Computed values

[HSE06] hexagonal La2O3 in P-3m1, Hf on La's site next to a vacancy of O, charge -3, spin 1, on the O site with 4 La at a mean 2.39 Å, about Cs symmetry, nucleus: La with 6 O at 2.40 to 3.03 Å, 3.69 Å from the atom with the most spin, mean of 2 alike (remark: hardly checked against measurements for such a metal; the ground state is unsure; the orbital term is left out, and may be large; the isotropic part lacks core polarization): ¹³⁹La isotropic hyperfine coupling constant = 100 MHz, anisotropic ¹³⁹La hyperfine coupling constant b (A∥ = a + 2b) = 9.32 MHz
[PW6B95-D3(BJ)//ωB97X-D3(BJ) (ωB97X-V for some structures)] gas-phase oxidative addition Ru(cymene) + CH3OH → RuH(cymene)(CH3O), cymene: p-cymene (remark: the same calculation in ωB97M-V missed its lab check on activation energies): activation enthalpy at 298 K relative to the separated reactants on the triplet surface = 27.0 kJ mol⁻¹
[r2SCAN+rVV10] amorphous-phase Si2N2O, reaction Si-O + H2S → Si-SH + H-O of one molecule with one Si-O bond, site selected as typical, Si–O distance 1.61 Å, first shell of 1 O and 3 N for the attacked Si and 2 Si for the leaving O, Si–O–Si = 163° (remark: barely checked against measurements; a learned potential made the glass; other bonds change too; probably about 0.2 eV too low, to judge by coupled cluster on molecules; the highest of 2 saddles; a higher saddle may lie on the way): reaction barrier measured from the free molecule and the empty glass = 3.45 eV
[HSE06 ΔSCF on r2SCAN+rVV10 geometries] β-Si3N4 (0001) with surface densities of 6.0 nm⁻² for NH2 and 6.0 nm⁻² for NH, C atom (in a molecule with no bond to the surface; bonded to 3 H and N; one of 10 alike) of intact adsorbed Ta(NMe2)5, surface coverage 0.67 nm⁻² (remark: its lab check passed, but had no case like this): C 1s binding energy (referenced to the vacuum level of the adsorbate-free surface, calibrated to one measured line) = 289.97 eV
[LAK on r2SCAN geometries] In2O3 with an amorphous structure, O atom (bonded to 3 In; 3.30 Å from the defect) at an O vacancy (charge 0; the missing O was bonded to 4 In; nearest metals In at 1.9 Å, In at 2.0 Å, In at 2.4 Å, In at 2.5 Å and In at 3.6 Å) (remark: such values missed their lab check; a learned potential made the glass; it may ionize in a larger cell): C_Q(¹⁷O) = 5.37 MHz
[rev-vdW-DF2] transition state for diffusion of B into the Al-terminated γ-TiAl(110) surface, indices of the four-atom cell, 1.5 B atoms/nm², between its most stable site up to 2.15 Å deep and that 2.15 to 5 Å deep (remark: a whole plane shifted sideways, so it may depend on the slab's size): height h of B above the top atoms of the bare surface = -4.84 Å, shortest B–Al distance = 1.96 Å, shortest B–Ti distance = 1.99 Å, Bader charge on B = -2.30 e
[RPBE//r2SCAN+rVV10] initially bare NiSi(010), in the setting Pnma, whose b is the shortest axis, after adsorbing 3.5 S per nm², reaction H2S(g) → S(surface) + H2(g), 1.13 nm² cell (remark: not checked against measurements; a rebuilt layer, which a real surface needn't reach; the starting surface has a lower form): mean energy of reaction for building up this coverage from zero = -1.37 eV
[HSE06] baddeleyite (ZrO2), Cl_O-Ga_Zr associate, charge +1, spin 1/2, on the O site with 3 Zr at a mean 2.09 Å, about C1 symmetry, nucleus: O with 1 Ga at 1.89 Å and 2 Zr at 2.10 to 2.13 Å, 2.72 Å from the atom with the most spin (remark: this charge is never the stable one): PAW-sphere p spin population of the atom = 0.020 electrons